* β-Si3N4 (0001) with surface densities of 6.0 nm⁻² for NH2 and 6.0 nm⁻² for NH, F atom (in F5Mo; bonded to Mo; 4.0 Å above the adsorbate-free surface's top heavy atom) of reacted MoF6 (split into F5H2MoN (with NH2 from the slab, with no bond to the surface) and F (on Si)), at a coverage of 0.67/nm²: PBEsol ΔSCF on r2SCAN+rVV10 geometries (remark: its lab check passed, but had no case like this; other products may be lower; less sure, as electrons probably drifted into a level that the hole pulls down; a charge-transfer final state, so the main line may lie higher) BE(F 1s) relative to E_vac of the surface prior to adsorption (single-line experimental calibration) 688.35 eV
* Si(100)-2×1 surface with one OH and one H per dimer and all OH groups aligned on one side of the row, reaction O-H* + AlCl3 → O-AlCl2* + HCl (first ligand exchange), computational cell spanning 1.18 nm^2: RPBE//r2SCAN+rVV10 (remark: r2SCAN+rVV10 missed its lab check on barriers) ΔE‡ relative to the adsorbed reactants 0.77 eV, ETS relative to the separated reactants -0.03 eV, back-reaction barrier from the surface-bound products 0.48 eV
* gaseous ZnMeCl⁺, doublet, cation of: chloro(methyl)zinc: ωB97X-D3(BJ) zero-point vibrational energy (ZPVE) 0.922 eV, smallest harmonic wavenumber 57 cm^-1, maximum harmonic wavenumber ν̃_max 3219 cm^-1
* non-polar orthorhombic (Pbcn) HfO2 with Er on 6.25% of the cation sites and compensating vacancies on 1.56% of the O sites, stress-free, one quasi-random Hf30Er2O63 cell: HSE06 on r2SCAN+rVV10 geometries (remark: not checked against measurements; 4f levels left out) theoretical band gap Eg (counting any defect levels) 5.00 eV